Simulation summary

According to r²SCAN+rVV10, SmBr$_{3}$ (Cmcm, orthorhombic) has a layer spacing in the crystal of 6.36 Å and a shortest contact between layers of 3.89 Å.
At the r²SCAN+rVV10 level, CeCdCl6 (C2/m) shows a layer spacing in the crystal of 5.48 Å and a shortest contact between layers of 3.68 Å.
At the r²SCAN+rVV10 level, PtIrTe$_{4}$ (P2/m, monoclinic) shows a layer spacing in the crystal of 5.32 Å and a shortest contact between layers of 3.41 Å.
According to r²SCAN+rVV10, TaNiS$_{5}$ (Cmcm, orthorhombic) has a layer spacing in the crystal of 6.03 Å and a shortest contact between layers of 3.62 Å.
At the r²SCAN+rVV10 level, TiSbS$_{4}$ (P2/m, monoclinic) shows a layer spacing in the crystal of 5.82 Å and a shortest contact between layers of 3.59 Å.
According to r²SCAN+rVV10, C6H4CdN4S2 (P21/m) has a layer spacing in the crystal of 6.67 Å and a shortest contact between layers of 2.68 Å.
At the r²SCAN+rVV10 level, FeNb$_{2}$VSe$_{10}$ (Pm, monoclinic) shows a layer spacing in the crystal of 8.30 Å and a shortest contact between layers of 3.31 Å.
At the r²SCAN+U+rVV10 level, BaFe$_{2}$Cl$_{8}$ (C2/c, monoclinic) shows a layer spacing in the crystal of 7.12 Å and a shortest contact between layers of 3.50 Å.